Simulation summary

Task: estimate the HSE06 hybrid DFT result for CuAl5O9 [P-3].
Answer: E_f -2.7 eV/atom

Q: What does HSE06+D3 give for BiCuOI₂ [P4/nmm, #129]?
A: The E_f is -0.7 eV/atom.

Task: estimate the r2SCAN meta-GGA result for PbSbF₇ [P2₁/c, #14].
Answer: E_f -2.6 eV/atom

Q: What does r2SCAN meta-GGA give for Mo₃N₄ [P6₃mc, #186]?
A: The E_f is -0.2 eV/atom.

Task: estimate the B3LYP result for Cu₁₆PtSi₇O₂₄ [Pm, #6].
Answer: E_f -1.5 eV/atom

Task: estimate the r2SCAN meta-GGA result for CsBaSr₂Ge₄ [Pmmn, #59].
Answer: E_f -0.6 eV/atom

Task: estimate the rev-vdW-DF2 result for AgZn₈Sb₁₆F₆₃ [Cm, #8].
Answer: E_f -2.3 eV/atom

Q: What does r²SCAN+rVV10 give for RbGaSe₃ [R-3, #148]?
A: The E_f is -0.9 eV/atom.

Q: What does r²SCAN+rVV10 give for KLa₃Te₄ [R-3m, #166]?
A: The E_f is -1.8 eV/atom.

Q: What does r2SCAN meta-GGA give for Gd₈AgGa₇O₂₄ [P2₁/m, #11]?
A: The E_f is -2.8 eV/atom.

Q: What does r²SCAN+rVV10 give for Sc4AsS4 [R-3m]?
A: The E_f is -2.0 eV/atom.

Task: estimate the r²SCAN+rVV10 result for Na₄BC₁₁(BH₄)₂ [C2, #5].
Answer: E_f -0.2 eV/atom